Calculated properties

orthorhombic RbK₂NaH₄ [Cmcm, orthorhombic] | HSE06 | calculated band gap: 4.29 eV
triclinic LiTi₂I₆ [P1̄, triclinic] | r2SCAN+U+rVV10 | electron mass within layers: 39 m_e | electron density of states mass: 10 m_e | effective density of conduction states at 300 K: 8e+20 per cm³ | distance to the next conduction band of its spin: 0.04 eV | hole mass: 25 m_e | hole mass within layers: 22 m_e
monoclinic CuNpO₄ [P2₁/c, monoclinic] | r²SCAN | energy above hull: 0.0 meV/atom | cohesive energy: 5.51 eV/atom | density: 7.85 g/cm³ | formation energy with spin-orbit coupling: -2.283 eV/atom
rhombohedral InAlO₃ [R3̄, rhombohedral] | r²SCAN | volume: 10.5 Å³ per atom
monoclinic HoCrO₄Br [C2/m, monoclinic] | r2SCAN shifted to the HSE06 gap | refractive index at long wavelengths: 2.24 | electronic permittivity: 5.03 | refractive index at 589 nm: 2.43 | birefringence at long wavelengths: 0.219 | birefringence at 589 nm: 0.245 | onset of direct absorption at 1 per μm: 1.51 eV
trigonal Ba₃EuTa₂O₉ [P3̄m1, trigonal] | r²SCAN | nearest neighbours (Ta–O): 1.92 Å | nearest neighbours (Eu–O): 2.34 Å | nearest neighbours (Ba–O): 2.93 Å
tetragonal RuPdAl₂ [P4/mmm, tetragonal] | r²SCAN | plasma frequency: 4.99 eV | rms Fermi velocity: 8.71 ×10⁵ m/s | resistivity times mean free path: 18.4 ×10⁻¹⁶ Ω m² | lowest plasma frequency: 4.96 eV | highest plasma frequency: 5.07 eV | resistivity times mean free path along best axis: 17.6 ×10⁻¹⁶ Ω m²
Rh5SnAs [P4/mmm] | r²SCAN | colour CIELAB (L*): 83 | colour CIELAB (a*): -3 | colour CIELAB (b*): 1 | colour CIELAB (C*): 3